Relaxed structures from a DFT study of a neutral Pb atom on Si's site in Br-covered Si(001)-2×1

They can include metastable forms and reference structures, such as a clean host or a free molecule. Learned potentials proposed many of the starting structures, and made any amorphous part.

A slab (Br16H32PbSi223), relaxed in r2SCAN+rVV10 with the first 64 atoms held:
272
Lattice="15.3748 0 0 0 15.3748 0 0 0 32.5" pbc="T T F"
H 1.133 1.922 6
H 2.711 1.922 6
H 4.977 1.922 6
H 6.554 1.922 6
H 8.82 1.922 6
H 10.398 1.922 6
H 12.664 1.922 6
H 14.242 1.922 6
H 1.133 5.766 6
H 2.711 5.766 6
H 4.977 5.766 6
H 6.554 5.766 6
H 8.82 5.766 6
H 10.398 5.766 6
H 12.664 5.766 6
H 14.242 5.766 6
H 1.133 9.609 6
H 2.711 9.609 6
H 4.977 9.609 6
H 6.554 9.609 6
H 8.82 9.609 6
H 10.398 9.609 6
H 12.664 9.609 6
H 14.242 9.609 6
H 1.133 13.453 6
H 2.711 13.453 6
H 4.977 13.453 6
H 6.554 13.453 6
H 8.82 13.453 6
H 10.398 13.453 6
H 12.664 13.453 6
H 14.242 13.453 6
Si 0 1.922 6.968
Si 3.844 1.922 6.968
Si 7.687 1.922 6.968
Si 11.531 1.922 6.968
Si 0 5.766 6.968
Si 3.844 5.766 6.968
Si 7.687 5.766 6.968
Si 11.531 5.766 6.968
Si 0 9.609 6.968
Si 3.844 9.609 6.968
Si 7.687 9.609 6.968
Si 11.531 9.609 6.968
Si 0 13.453 6.968
Si 3.844 13.453 6.968
Si 7.687 13.453 6.968
Si 11.531 13.453 6.968
Si 0 0 8.327
Si 3.844 0 8.327
Si 7.687 0 8.327
Si 11.531 0 8.327
Si 0 3.844 8.327
Si 3.844 3.844 8.327
Si 7.687 3.844 8.327
Si 11.531 3.844 8.327
Si 0 7.687 8.327
Si 3.844 7.687 8.327
Si 7.687 7.687 8.327
Si 11.531 7.687 8.327
Si 0 11.531 8.327
Si 3.844 11.531 8.327
Si 7.687 11.531 8.327
Si 11.531 11.531 8.327
Si 1.922 0.003 9.679
Si 5.765 0 9.688
Si 9.609 0.001 9.681
Si 13.453 0 9.688
Si 1.922 3.844 9.681
Si 5.765 3.844 9.688
Si 9.609 3.844 9.682
Si 13.453 3.844 9.688
Si 1.922 7.687 9.681
Si 5.765 7.687 9.688
Si 9.609 7.687 9.682
Si 13.453 7.687 9.688
Si 1.922 11.528 9.679
Si 5.765 11.531 9.688
Si 9.609 11.53 9.681
Si 13.453 11.531 9.688
Si 1.922 1.923 11.038
Si 5.765 1.922 11.05
Si 9.609 1.922 11.038
Si 13.454 1.922 11.05
Si 1.922 5.766 11.036
Si 5.765 5.766 11.049
Si 9.609 5.766 11.038
Si 13.453 5.766 11.05
Si 1.922 9.608 11.038
Si 5.765 9.609 11.05
Si 9.609 9.609 11.038
Si 13.454 9.609 11.05
Si 1.922 13.453 11.028
Si 5.765 13.453 11.048
Si 9.609 13.453 11.035
Si 13.454 13.453 11.048
Si 0.008 1.923 12.404
Si 3.836 1.923 12.404
Si 7.694 1.921 12.403
Si 11.525 1.922 12.402
Si 0.008 5.765 12.402
Si 3.836 5.766 12.402
Si 7.694 5.765 12.403
Si 11.525 5.766 12.403
Si 0.008 9.608 12.404
Si 3.836 9.609 12.404
Si 7.694 9.609 12.403
Si 11.525 9.61 12.403
Si 0.013 13.453 12.395
Si 3.831 13.453 12.395
Si 7.694 13.453 12.399
Si 11.524 13.453 12.399
Si 11.521 -0.001 13.759
Si 0.012 3.845 13.764
Si 3.832 3.846 13.764
Si 7.697 3.843 13.762
Si 11.521 3.844 13.762
Si 0.012 7.685 13.764
Si 3.832 7.686 13.764
Si 7.697 7.687 13.762
Si 11.521 7.688 13.762
Si 0.017 11.534 13.756
Si 3.827 11.535 13.756
Si 7.697 11.532 13.76
Si 11.521 11.533 13.76
Si 0.017 15.371 13.756
Si 3.827 15.371 13.756
Si 7.697 15.373 13.76
Si 1.922 0 15.147
Si 1.922 3.845 15.148
Si 5.765 3.845 15.1
Si 9.609 3.842 15.142
Si 13.454 3.845 15.1
Si 1.922 7.686 15.148
Si 5.765 7.686 15.101
Si 9.609 7.689 15.142
Si 13.454 7.686 15.101
Si 1.922 11.531 15.147
Si 5.758 11.54 15.088
Si 9.609 11.533 15.141
Si 13.46 11.54 15.088
Si 5.758 15.366 15.088
Si 9.609 15.373 15.141
Si 13.46 15.366 15.088
Si 5.752 1.91 16.433
Si 13.466 1.91 16.433
Si 5.753 9.621 16.433
Si 13.466 9.621 16.433
Si 1.922 1.924 16.518
Si 9.609 1.92 16.509
Si 1.922 5.766 16.52
Si 5.768 5.766 16.457
Si 9.609 5.766 16.51
Si 13.45 5.766 16.457
Si 1.922 9.607 16.518
Si 9.609 9.611 16.509
Si 1.922 13.453 16.517
Si 5.763 13.453 16.45
Si 9.609 13.453 16.512
Si 13.455 13.453 16.45
Si 3.879 1.922 17.844
Si 7.637 1.905 17.816
Si 11.582 1.905 17.816
Si 15.34 1.922 17.844
Si 3.879 5.765 17.848
Si 7.662 5.766 17.846
Si 11.556 5.765 17.846
Si 15.339 5.766 17.848
Si 3.879 9.609 17.844
Si 7.637 9.626 17.816
Si 11.582 9.626 17.816
Si 15.34 9.609 17.844
Si 3.877 13.453 17.845
Si 7.654 13.453 17.841
Si 11.564 13.453 17.841
Si 15.341 13.453 17.845
Si 3.892 0.002 19.205
Si 7.641 -0.001 19.201
Si 11.577 -0.001 19.201
Si 15.327 0.002 19.205
Si 3.898 3.844 19.209
Si 7.618 3.817 19.174
Si 11.6 3.817 19.174
Si 15.32 3.844 19.209
Si 3.898 7.687 19.209
Si 7.618 7.714 19.174
Si 11.601 7.714 19.174
Si 15.32 7.687 19.209
Si 3.892 11.53 19.205
Si 7.641 11.532 19.201
Si 11.577 11.532 19.201
Si 15.327 11.53 19.205
Si 9.609 3.663 20.358
Si 9.609 7.868 20.357
Si 1.922 0 20.467
Si 1.922 3.839 20.461
Si 1.922 7.692 20.461
Si 1.922 11.531 20.467
Si 9.609 11.551 20.469
Si 9.609 15.354 20.468
Si 5.769 0.002 20.657
Si 13.449 0.002 20.657
Si 5.774 3.844 20.672
Si 13.444 3.844 20.672
Si 5.774 7.687 20.672
Si 13.444 7.688 20.672
Si 5.769 11.529 20.657
Si 13.449 11.529 20.657
Si 1.922 1.921 21.794
Si 9.609 1.872 21.814
Si 1.922 5.766 21.777
Pb 9.609 5.766 21.82
Si 1.922 9.61 21.794
Si 9.609 9.659 21.814
Si 1.922 13.453 21.795
Si 9.609 13.453 21.792
Si 5.766 13.453 22.047
Si 13.452 13.453 22.046
Si 5.773 1.92 22.06
Si 13.446 1.92 22.06
Si 5.746 5.765 22.08
Si 13.472 5.766 22.08
Si 5.773 9.611 22.06
Si 13.446 9.611 22.06
Si 0.097 1.921 23.285
Si 3.747 1.921 23.285
Si 7.788 1.933 23.311
Si 11.43 1.933 23.311
Si 0.124 5.766 23.275
Si 3.719 5.766 23.275
Si 0.097 9.61 23.285
Si 3.747 9.61 23.285
Si 7.788 9.599 23.311
Si 11.43 9.599 23.311
Si 0.096 13.453 23.285
Si 3.747 13.453 23.285
Si 7.785 13.453 23.281
Si 11.433 13.453 23.281
Si 7.619 5.766 23.513
Si 11.6 5.765 23.513
Si 0.716 0 24.495
Si 3.128 0 24.495
Si 0.718 3.842 24.494
Si 3.126 3.842 24.494
Si 0.717 7.689 24.494
Si 3.127 7.689 24.493
Si 0.716 11.531 24.495
Si 3.127 11.531 24.496
Si 8.402 11.536 24.501
Si 10.816 11.536 24.501
Si 8.403 15.37 24.501
Si 10.816 15.37 24.501
Si 8.39 3.836 24.588
Si 10.828 3.836 24.588
Si 8.39 7.696 24.589
Si 10.828 7.696 24.588
Br 3.862 0.002 26.591
Br 15.357 0.002 26.591
Br 3.882 3.853 26.581
Br 15.335 3.851 26.581
Br 3.885 7.679 26.581
Br 15.336 7.679 26.581
Br 3.86 11.53 26.592
Br 15.357 11.528 26.591
Br 7.667 11.562 26.596
Br 11.55 11.563 26.596
Br 7.668 15.342 26.596
Br 11.551 15.343 26.596
Br 7.709 3.737 26.705
Br 11.508 3.738 26.705
Br 7.711 7.793 26.706
Br 11.509 7.794 26.705

A slab (Br16H32PbSi223), relaxed in r2SCAN+rVV10 with the first 64 atoms held:
272
Lattice="15.3748 0 0 0 15.3748 0 0 0 32.5" pbc="T T F"
H 1.133 1.922 6
H 2.711 1.922 6
H 4.977 1.922 6
H 6.554 1.922 6
H 8.82 1.922 6
H 10.398 1.922 6
H 12.664 1.922 6
H 14.242 1.922 6
H 1.133 5.766 6
H 2.711 5.766 6
H 4.977 5.766 6
H 6.554 5.766 6
H 8.82 5.766 6
H 10.398 5.766 6
H 12.664 5.766 6
H 14.242 5.766 6
H 1.133 9.609 6
H 2.711 9.609 6
H 4.977 9.609 6
H 6.554 9.609 6
H 8.82 9.609 6
H 10.398 9.609 6
H 12.664 9.609 6
H 14.242 9.609 6
H 1.133 13.453 6
H 2.711 13.453 6
H 4.977 13.453 6
H 6.554 13.453 6
H 8.82 13.453 6
H 10.398 13.453 6
H 12.664 13.453 6
H 14.242 13.453 6
Si 0 1.922 6.968
Si 3.844 1.922 6.968
Si 7.687 1.922 6.968
Si 11.531 1.922 6.968
Si 0 5.766 6.968
Si 3.844 5.766 6.968
Si 7.687 5.766 6.968
Si 11.531 5.766 6.968
Si 0 9.609 6.968
Si 3.844 9.609 6.968
Si 7.687 9.609 6.968
Si 11.531 9.609 6.968
Si 0 13.453 6.968
Si 3.844 13.453 6.968
Si 7.687 13.453 6.968
Si 11.531 13.453 6.968
Si 0 0 8.327
Si 3.844 0 8.327
Si 7.687 0 8.327
Si 11.531 0 8.327
Si 0 3.844 8.327
Si 3.844 3.844 8.327
Si 7.687 3.844 8.327
Si 11.531 3.844 8.327
Si 0 7.687 8.327
Si 3.844 7.687 8.327
Si 7.687 7.687 8.327
Si 11.531 7.687 8.327
Si 0 11.531 8.327
Si 3.844 11.531 8.327
Si 7.687 11.531 8.327
Si 11.531 11.531 8.327
Si 1.922 0 9.681
Si 5.766 0 9.687
Si 9.609 0 9.681
Si 13.453 0 9.681
Si 1.922 3.843 9.682
Si 5.766 3.843 9.688
Si 9.609 3.843 9.682
Si 13.453 3.843 9.687
Si 1.922 7.687 9.682
Si 5.766 7.687 9.688
Si 9.609 7.687 9.682
Si 13.453 7.687 9.686
Si 1.922 11.532 9.682
Si 5.766 11.531 9.688
Si 9.609 11.532 9.682
Si 13.453 11.532 9.687
Si 1.922 1.921 11.039
Si 5.766 1.92 11.049
Si 9.609 1.921 11.039
Si 13.453 1.917 11.042
Si 1.922 5.765 11.039
Si 5.766 5.765 11.049
Si 9.609 5.765 11.039
Si 13.453 5.766 11.047
Si 1.922 9.61 11.039
Si 5.766 9.609 11.049
Si 9.609 9.61 11.039
Si 13.453 9.609 11.047
Si 1.922 13.454 11.039
Si 5.766 13.454 11.049
Si 9.609 13.454 11.039
Si 13.453 13.458 11.042
Si 0.003 1.915 12.397
Si 3.838 1.92 12.404
Si 7.693 1.92 12.404
Si 11.528 1.916 12.397
Si 0.005 5.764 12.401
Si 3.837 5.765 12.403
Si 7.694 5.764 12.403
Si 11.526 5.765 12.401
Si 0.005 9.61 12.401
Si 3.837 9.61 12.403
Si 7.694 9.61 12.403
Si 11.526 9.61 12.401
Si 0.003 13.459 12.397
Si 3.838 13.455 12.404
Si 7.693 13.454 12.404
Si 11.528 13.46 12.397
Si 0.01 0 13.765
Si 3.835 0 13.767
Si 7.696 0 13.767
Si 11.521 0 13.765
Si 0.001 3.835 13.752
Si 3.834 3.842 13.762
Si 7.697 3.841 13.762
Si 11.53 3.836 13.752
Si 0.008 7.687 13.761
Si 3.833 7.688 13.762
Si 7.699 7.687 13.762
Si 11.523 7.688 13.761
Si 0.001 11.539 13.752
Si 3.834 11.534 13.762
Si 7.697 11.533 13.762
Si 11.53 11.539 13.752
Si 1.923 0 15.148
Si 5.765 0 15.109
Si 9.608 0 15.148
Si 13.453 0 15.105
Si 1.91 3.83 15.125
Si 5.766 3.843 15.105
Si 9.621 3.83 15.126
Si 13.453 3.841 15.102
Si 1.919 7.687 15.141
Si 5.766 7.687 15.1
Si 9.612 7.687 15.141
Si 13.453 7.687 15.104
Si 1.91 11.545 15.125
Si 5.765 11.532 15.105
Si 9.621 11.545 15.126
Si 13.453 11.533 15.102
Si 1.923 1.923 16.515
Si 5.766 1.923 16.462
Si 9.608 1.923 16.515
Si 13.453 1.922 16.457
Si 1.903 5.746 16.486
Si 9.628 5.746 16.486
Si 5.766 5.767 16.453
Si 13.453 5.764 16.455
Si 1.903 9.629 16.486
Si 5.766 9.607 16.453
Si 9.628 9.629 16.486
Si 13.453 9.611 16.455
Si 1.923 13.452 16.515
Si 5.766 13.452 16.462
Si 9.608 13.452 16.515
Si 13.453 13.453 16.457
Si 11.561 1.923 17.846
Si 15.345 1.923 17.846
Si 3.847 5.738 17.809
Si 7.684 5.739 17.809
Si 11.563 5.765 17.845
Si 15.343 5.765 17.845
Si 3.847 9.636 17.809
Si 7.684 9.636 17.809
Si 11.563 9.609 17.845
Si 15.343 9.61 17.845
Si 11.561 13.452 17.846
Si 15.345 13.452 17.846
Si 3.875 1.924 17.853
Si 7.656 1.924 17.853
Si 3.875 13.451 17.853
Si 7.656 13.451 17.853
Si 3.728 7.687 19.083
Si 7.803 7.687 19.084
Si 3.889 0 19.215
Si 7.643 0 19.215
Si 11.572 0 19.204
Si 15.334 0 19.204
Si 3.887 3.847 19.217
Si 7.644 3.847 19.217
Si 11.577 3.845 19.207
Si 15.329 3.845 19.207
Si 11.597 7.687 19.211
Si 15.309 7.688 19.211
Si 3.887 11.528 19.217
Si 7.644 11.528 19.217
Si 11.577 11.53 19.207
Si 15.329 11.53 19.207
Si 1.921 0 20.481
Si 9.61 0 20.481
Si 1.918 3.843 20.478
Si 9.613 3.843 20.478
Si 1.882 7.687 20.482
Si 9.649 7.687 20.482
Si 1.918 11.532 20.478
Si 9.613 11.532 20.478
Si 13.453 0 20.645
Si 5.766 0 20.669
Si 5.766 3.807 20.675
Si 13.453 3.845 20.657
Pb 5.765 7.687 20.693
Si 13.453 7.687 20.661
Si 13.453 11.53 20.657
Si 5.766 11.568 20.675
Si 1.919 1.924 21.809
Si 9.612 1.924 21.809
Si 1.93 5.76 21.811
Si 9.601 5.759 21.812
Si 1.93 9.615 21.812
Si 9.601 9.615 21.812
Si 1.919 13.451 21.809
Si 9.612 13.451 21.809
Si 13.453 1.917 22.041
Si 13.453 13.458 22.041
Si 5.766 1.903 22.065
Si 13.453 5.766 22.055
Si 13.453 9.609 22.055
Si 5.766 13.472 22.065
Si 5.766 5.585 22.217
Si 5.766 9.79 22.217
Si 0.085 1.918 23.291
Si 3.74 1.925 23.305
Si 7.791 1.925 23.305
Si 11.446 1.918 23.291
Si 0.098 5.761 23.299
Si 11.433 5.761 23.299
Si 0.098 9.614 23.299
Si 11.434 9.614 23.299
Si 3.74 13.45 23.305
Si 7.791 13.45 23.305
Si 0.085 13.457 23.291
Si 11.446 13.457 23.291
Si 3.719 5.73 23.354
Si 7.812 5.73 23.354
Si 3.719 9.645 23.354
Si 7.812 9.645 23.354
Si 0.708 0 24.503
Si 3.12 0 24.504
Si 8.411 0 24.504
Si 10.824 0 24.503
Si 0.682 3.831 24.52
Si 10.849 3.83 24.52
Si 0.716 7.687 24.509
Si 3.132 7.687 24.529
Si 8.4 7.688 24.529
Si 10.816 7.687 24.509
Si 0.682 11.544 24.52
Si 10.849 11.544 24.52
Si 3.084 3.818 24.551
Si 8.447 3.818 24.551
Si 3.084 11.557 24.551
Si 8.447 11.557 24.551
Br 3.856 0 26.6
Br 7.676 -0.001 26.6
Br 11.554 0 26.6
Br 15.352 -0.001 26.6
Br 3.829 3.819 26.643
Br 7.701 3.818 26.643
Br 11.591 3.84 26.612
Br 15.314 3.84 26.612
Br 3.853 7.688 26.63
Br 7.68 7.687 26.63
Br 11.554 7.688 26.604
Br 15.354 7.687 26.604
Br 11.591 11.535 26.612
Br 15.315 11.535 26.612
Br 3.829 11.557 26.643
Br 7.7 11.556 26.643

A slab (Br16H32PbSi223), relaxed in r2SCAN+rVV10 with the first 64 atoms held:
272
Lattice="15.3748 0 0 0 15.3748 0 0 0 32.5" pbc="T T F"
H 1.133 1.922 6
H 2.711 1.922 6
H 4.977 1.922 6
H 6.554 1.922 6
H 8.82 1.922 6
H 10.398 1.922 6
H 12.664 1.922 6
H 14.242 1.922 6
H 1.133 5.766 6
H 2.711 5.766 6
H 4.977 5.766 6
H 6.554 5.766 6
H 8.82 5.766 6
H 10.398 5.766 6
H 12.664 5.766 6
H 14.242 5.766 6
H 1.133 9.609 6
H 2.711 9.609 6
H 4.977 9.609 6
H 6.554 9.609 6
H 8.82 9.609 6
H 10.398 9.609 6
H 12.664 9.609 6
H 14.242 9.609 6
H 1.133 13.453 6
H 2.711 13.453 6
H 4.977 13.453 6
H 6.554 13.453 6
H 8.82 13.453 6
H 10.398 13.453 6
H 12.664 13.453 6
H 14.242 13.453 6
Si 0 1.922 6.968
Si 3.844 1.922 6.968
Si 7.687 1.922 6.968
Si 11.531 1.922 6.968
Si 0 5.766 6.968
Si 3.844 5.766 6.968
Si 7.687 5.766 6.968
Si 11.531 5.766 6.968
Si 0 9.609 6.968
Si 3.844 9.609 6.968
Si 7.687 9.609 6.968
Si 11.531 9.609 6.968
Si 0 13.453 6.968
Si 3.844 13.453 6.968
Si 7.687 13.453 6.968
Si 11.531 13.453 6.968
Si 0 0 8.327
Si 3.844 0 8.327
Si 7.687 0 8.327
Si 11.531 0 8.327
Si 0 3.844 8.327
Si 3.844 3.844 8.327
Si 7.687 3.844 8.327
Si 11.531 3.844 8.327
Si 0 7.687 8.327
Si 3.844 7.687 8.327
Si 7.687 7.687 8.327
Si 11.531 7.687 8.327
Si 0 11.531 8.327
Si 3.844 11.531 8.327
Si 7.687 11.531 8.327
Si 11.531 11.531 8.327
Si 1.922 0 9.675
Si 5.766 0 9.688
Si 9.609 0 9.681
Si 13.452 0 9.688
Si 1.922 3.843 9.681
Si 5.766 3.843 9.688
Si 9.609 3.844 9.682
Si 13.453 3.843 9.688
Si 1.922 7.687 9.68
Si 5.766 7.688 9.688
Si 9.609 7.688 9.682
Si 13.453 7.687 9.689
Si 1.922 11.532 9.681
Si 5.765 11.532 9.688
Si 9.609 11.531 9.682
Si 13.453 11.531 9.688
Si 1.922 1.917 11.03
Si 5.766 1.921 11.05
Si 9.609 1.921 11.037
Si 13.452 1.921 11.049
Si 1.922 5.765 11.036
Si 5.765 5.765 11.05
Si 9.609 5.766 11.039
Si 13.453 5.765 11.05
Si 1.922 9.609 11.036
Si 5.765 9.61 11.05
Si 9.609 9.61 11.039
Si 13.453 9.609 11.05
Si 1.922 13.458 11.031
Si 5.766 13.454 11.05
Si 9.609 13.454 11.038
Si 13.452 13.454 11.05
Si 0.01 1.915 12.396
Si 3.833 1.916 12.396
Si 7.696 1.92 12.404
Si 11.523 1.921 12.404
Si 0.008 5.764 12.401
Si 3.835 5.765 12.402
Si 7.694 5.765 12.404
Si 11.525 5.765 12.404
Si 0.008 9.61 12.402
Si 3.835 9.611 12.402
Si 7.694 9.61 12.404
Si 11.524 9.61 12.404
Si 0.01 13.458 12.396
Si 3.833 13.459 12.396
Si 7.695 13.454 12.404
Si 11.523 13.454 12.404
Si 0.011 -0.001 13.764
Si 3.833 0.001 13.764
Si 7.698 0 13.766
Si 11.52 0 13.766
Si 0.019 3.835 13.752
Si 3.825 3.836 13.752
Si 7.698 3.842 13.763
Si 11.52 3.843 13.763
Si 0.013 7.687 13.761
Si 3.831 7.688 13.761
Si 7.696 7.687 13.763
Si 11.522 7.688 13.763
Si 0.019 11.539 13.752
Si 3.825 11.54 13.752
Si 7.698 11.532 13.764
Si 11.52 11.533 13.764
Si 1.922 0 15.146
Si 5.765 0 15.104
Si 9.609 0 15.149
Si 13.453 0 15.104
Si 1.922 3.84 15.144
Si 5.754 3.829 15.083
Si 9.609 3.846 15.149
Si 13.464 3.828 15.083
Si 1.922 7.687 15.147
Si 5.762 7.688 15.099
Si 9.609 7.688 15.143
Si 13.456 7.687 15.099
Si 1.922 11.535 15.145
Si 5.754 11.547 15.084
Si 9.609 11.529 15.15
Si 13.464 11.546 15.084
Si 5.747 5.746 16.426
Si 13.471 5.745 16.426
Si 5.747 9.63 16.426
Si 13.471 9.629 16.427
Si 1.922 1.921 16.517
Si 5.765 1.921 16.456
Si 9.609 1.923 16.518
Si 13.453 1.921 16.456
Si 1.922 5.763 16.514
Si 9.609 5.772 16.518
Si 1.922 9.611 16.514
Si 9.609 9.603 16.518
Si 1.922 13.454 16.517
Si 5.765 13.454 16.456
Si 9.609 13.452 16.519
Si 13.453 13.453 16.456
Si 3.876 1.92 17.847
Si 7.655 1.923 17.849
Si 11.563 1.922 17.849
Si 15.342 1.92 17.848
Si 7.627 5.743 17.813
Si 11.591 5.741 17.813
Si 3.875 5.762 17.844
Si 15.343 5.762 17.843
Si 3.875 9.612 17.843
Si 7.627 9.633 17.813
Si 11.591 9.632 17.813
Si 15.343 9.612 17.844
Si 3.876 13.455 17.847
Si 7.655 13.452 17.849
Si 11.563 13.452 17.849
Si 15.342 13.455 17.847
Si 7.456 7.688 19.094
Si 11.762 7.687 19.094
Si 3.893 0 19.212
Si 7.644 0 19.212
Si 11.575 0 19.212
Si 15.325 0 19.212
Si 3.89 3.842 19.207
Si 7.64 3.845 19.213
Si 11.579 3.844 19.213
Si 15.328 3.842 19.207
Si 3.872 7.687 19.205
Si 15.347 7.687 19.205
Si 3.89 11.533 19.207
Si 7.64 11.53 19.213
Si 11.578 11.53 19.213
Si 15.328 11.532 19.207
Si 1.922 0 20.471
Si 9.609 0 20.483
Si 1.922 3.842 20.47
Si 9.609 3.795 20.48
Si 1.922 7.687 20.467
Pb 9.61 7.687 20.475
Si 1.922 11.533 20.469
Si 9.609 11.58 20.48
Si 5.77 0 20.667
Si 13.448 0 20.666
Si 5.764 3.839 20.662
Si 13.454 3.839 20.662
Si 5.721 7.688 20.67
Si 13.498 7.687 20.67
Si 5.764 11.535 20.662
Si 13.454 11.535 20.662
Si 1.922 1.922 21.799
Si 9.609 1.899 21.817
Si 1.922 5.766 21.794
Si 1.922 9.609 21.794
Si 1.921 13.453 21.799
Si 9.609 13.475 21.817
Si 9.609 5.584 21.941
Si 9.609 9.79 21.941
Si 5.772 1.923 22.062
Si 13.447 1.922 22.063
Si 5.77 5.757 22.06
Si 13.449 5.756 22.061
Si 5.77 9.618 22.061
Si 13.448 9.618 22.061
Si 5.772 13.453 22.062
Si 13.447 13.452 22.062
Si 0.097 1.921 23.29
Si 3.747 1.921 23.291
Si 7.787 1.928 23.314
Si 11.431 1.928 23.314
Si 0.099 5.763 23.288
Si 3.744 5.764 23.287
Si 0.099 9.611 23.287
Si 3.744 9.611 23.287
Si 7.787 13.447 23.314
Si 11.431 13.447 23.314
Si 0.097 13.453 23.291
Si 3.747 13.453 23.29
Si 7.757 5.729 23.364
Si 11.461 5.728 23.364
Si 7.757 9.646 23.364
Si 11.461 9.646 23.364
Si 0.716 0 24.502
Si 3.128 0 24.501
Si 8.402 0 24.515
Si 10.816 0 24.515
Si 0.718 3.843 24.5
Si 3.127 3.843 24.5
Si 0.715 7.687 24.496
Si 3.128 7.687 24.496
Si 8.403 7.688 24.51
Si 10.817 7.687 24.511
Si 0.717 11.531 24.5
Si 3.126 11.532 24.5
Si 8.394 3.826 24.583
Si 10.822 3.826 24.583
Si 8.395 11.549 24.583
Si 10.823 11.549 24.583
Br 7.663 0 26.609
Br 11.557 0 26.608
Br 15.348 0.001 26.595
Br 15.346 3.843 26.591
Br 3.872 3.855 26.592
Br 3.87 7.681 26.589
Br 7.685 7.687 26.615
Br 11.538 7.688 26.614
Br 15.347 7.691 26.59
Br 3.871 11.536 26.592
Br 15.346 11.525 26.591
Br 3.871 15.366 26.594
Br 7.669 3.774 26.682
Br 11.542 3.774 26.684
Br 7.673 11.595 26.684
Br 11.544 11.598 26.684
